{"formula": "CaZnSi3", "sg": "I4mm", "xc": "HSE", "calculated E_gap [eV]": 0.00}
{"formula": "trigonal ordered HfS₁.₅Te₀.₅", "sg": "P3m1, #156", "xc": "r²SCAN+rVV10", "min. optical phonon freq. at Γ (imag. as negative) [1/cm]": 21.38}
{"formula": "Hf₂InC MAX phase", "sg": "P6₃/mmc, #194", "case": "at 4 GPa", "xc": "LDA", "atomic volume [Å3/atom]": 16.4}
{"formula": "tetragonal Ti₄TaCo₃", "sg": "P4/mmm, #123", "case": "+0.8% uniaxial strain along [110]", "xc": "PET-OMat-S (machine-learned potential)", "elastic strain energy [meV per atom]": 0.350, "stress along the uniaxial loading direction (positive for tension) [GPa]": 0.990}
{"formula": "tetragonal Al₄NAs₂Sb", "sg": "I-4, #82", "xc": "SevenNet-l3i5+D3(BJ) (machine-learned potential)", "atomic volume [Å3/atom]": 20.1}
{"formula": "Y2Si2O7", "sg": "Fd-3m", "xc": "OFR2", "enthalpy of formation [eV atom⁻¹]": -3.20}
{"formula": "trigonal AgCuCl₆", "sg": "P312, #149", "xc": "PBEsol+DMFT", "maximum long-time d-shell magnetic moment in the paramagnetic phase [μB]": 0.005, "highest instantaneous on-site magnetic moment of the d electrons [μB]": 0.295}
{"formula": "monoclinic Mg₂TiTaN₄", "sg": "P2/m, #10", "xc": "SevenNet-0 (machine-learned potential)", "min. optical phonon freq. at Γ (imag. as negative) [1/cm]": 84.28}
{"formula": "Ga2AlP2As", "sg": "I-4m2", "xc": "r²SCAN-L", "enthalpy of formation [eV atom⁻¹]": -0.55}
{"formula": "trigonal Mg₂CdZn₃Te₆", "sg": "P3m1, #156", "xc": "PBEsol+D3", "m_h* (harmonic average over directions) [mₑ]": 0.291}
{"formula": "tetragonal MgY₂ZrN₄", "sg": "I-42m, #121", "xc": "PBE0", "min. optical phonon freq. at Γ (imag. as negative) [1/cm]": 178.0}
{"formula": "cubic ScNbV₄", "sg": "F-43m, #216", "xc": "PET-OMAD-S (machine-learned potential)", "remark": "doubtful: the cell is unstable against strain in DFT", "v_L (polycrystal) [km/s]": 4.723, "shear sound speed (polycrystalline) [km/s]": 0.848, "Θ_D (elastic) [K]": 116.6}
{"formula": "cubic FrRbTiCl₆", "sg": "F-43m, #216", "xc": "r²SCAN", "atomic volume [Å3/atom]": 30.3}
{"formula": "orthorhombic CsCdZn₃As₃", "sg": "Pmm2, #25", "xc": "HSE", "calculated E_gap [eV]": 0.71}
{"formula": "tetragonal ordered Zn₀.₂Cd₀.₈S₀.₈Te₀.₂", "sg": "I-4, #82", "xc": "MACE-MPA-0 (machine-learned potential)", "G_VRH [GPa]": 16.12, "modulus of elasticity (Hill average) [GPa]": 43.53, "C11 [GPa]": 65.84, "C12 [GPa]": 36.88, "C13 [GPa]": 42.37, "C33 [GPa]": 60.96}
{"formula": "cubic CrC", "sg": "Fm-3m, #225", "case": "+0.8% biaxial strain in the (110) plane", "xc": "r²SCAN", "density of states within about 0.2 eV of the Fermi energy [states/eV per atom]": 0.469, "mean carrier speed at the Fermi energy [10⁵ m/s]": 2.653, "electron spin polarization in an energy window around E_F [%]": 73.50, "maximum spin magnetic moment on a single atom [μB]": 2.035, "elastic strain energy [meV per atom]": 1.167, "average in-plane stress (tensile positive) [GPa]": 2.833}
{"formula": "La2NiZn", "sg": "Amm2", "case": "+1.5% biaxial strain in the (001) plane", "xc": "PET-OMat-S (machine-learned potential)", "remark": "without LO-TO splitting", "highest phonon wavenumber at q = 0 (without LO–TO splitting) [1/cm]": 161}
{"formula": "triclinic ordered Mg₀.₅Hg₀.₅SnAs₁.₅P₀.₅", "sg": "P1, #1", "case": "+2.25% biaxial strain in the (001) plane", "xc": "PBEsol0+SOC", "calculated direct band gap [eV]": 1.112, "elastic strain energy [meV per atom]": 6.397, "average in-plane stress (tensile positive) [GPa]": 1.683}
{"formula": "trigonal NbW₃S₂Se₆", "sg": "P3m1, #156", "xc": "GFN1-xTB (tight binding)", "density of states within about 0.4 eV of the Fermi energy [states/eV per atom]": 0.345}
{"formula": "hexagonal Zr₄C₂AsSe", "sg": "P-6m2, #187", "xc": "GGA-PBEsol", "density of states within about 0.2 eV of the Fermi energy [states/eV per atom]": 0.380, "G_VRH [GPa]": 109.2, "modulus of elasticity (Hill average) [GPa]": 269.7, "C11 [GPa]": 279.4, "C12 [GPa]": 97.11, "C13 [GPa]": 117.5}
{"formula": "tetragonal InLa₂", "sg": "I4/mmm, #139", "xc": "LDA", "atomic volume [Å3/atom]": 28.2}
{"formula": "tetragonal Ba₂Cu₂CoO₂Se₂", "sg": "I4/mmm, #139", "xc": "HSE", "maximum spin magnetic moment on a single atom [μB]": 2.685}
{"formula": "tetragonal ordered ScTa₀.₅Nb₀.₅Ge", "sg": "P-4m2, #115", "xc": "r²SCAN", "atomic volume [Å3/atom]": 18.9}
{"formula": "BaHOBr", "sg": "P63mc", "xc": "r²SCAN", "calculated E_gap [eV]": 5.15}